Simulation summary

| Crystal | Symmetry | Functional | Remark | Bulk modulus [GPa] |
|---|---|---|---|---|
| CuGaSn₂O₆ | No. 146 | MACE-MPA-0 (machine-learned potential) | - | 150 |
| Ti₃Co₂Si₃ | No. 63 | MACE-MPA-0 (machine-learned potential) | - | 174 |
| CuCdHgAlS₄ | No. 82 | DFT (PBEsol) | - | 74 |
| Ni₂AgAl₃ | No. 156 | DFT (PBEsol) | - | 129 |
| Zr₆MnSnPb | No. 174 | r2SCAN meta-GGA | - | 108 |
| Ti₈Al₅Ga | No. 71 | SevenNet-0 (machine-learned potential) | - | 113 |
| CaRuCoAs₂ | No. 119 | MACE-MPA-0 (machine-learned potential) | - | 66 |
| Hf₂TiN₂ | No. 12 | SevenNet-0 (machine-learned potential) | - | 200 |
| Cd₄Zn₆SeS₃Te₆ | No. 8 | PET-MAD-S 1.6+D3(BJ) (machine-learned potential) | - | 51 |
| Hf₆GaP₂ | No. 189 | SevenNet-0 (machine-learned potential) | - | 138 |
| NdIrInAlGa3 | Fmmm | SevenNet-l3i5 (machine-learned potential) | not the ground state | 88 |
| Zr2Ti2CrN5 | I4/mmm | MACE-MPA-0 (machine-learned potential) | - | 251 |